First-principles data

Compound; Symmetry; Functional; Enthalpy of formation [eV atom⁻¹]
rhombohedral YNbN2; R-3m; GGA-PBEsol; -1.55